First-principles data

| Crystal | System | Functional | Remark | Result |
|---|---|---|---|---|
| gaseous RhF(CO)2 | name: dicarbonylfluororhodium | ωB97X-D3(BJ) | - | Rh–F distance 1.902 Å; shortest Rh–C bond length (central atom to ligand) 1.816 Å; maximum Rh–C distance (central atom to ligand) 1.853 Å; bond angle ∠(C–Rh–C) 87 °; smallest angle between Rh–C and Rh–F bonds at the same Rh atom 104 °; maximum C–Rh–F valence angle 169 ° |
| beta-MoB | - | TASK | not checked against measurements | specific Sharvin conductance, (001) plane 1.23 ×10¹⁵ S/m²; specific Sharvin conductance, (100) plane 0.898 ×10¹⁵ S/m²; specific Sharvin conductance, (010) plane 0.967 ×10¹⁵ S/m²; specific Sharvin conductance, (110) plane 0.917 ×10¹⁵ S/m²; specific Sharvin conductance, (101) plane 1.05 ×10¹⁵ S/m²; specific Sharvin conductance, (011) plane 1.19 ×10¹⁵ S/m² |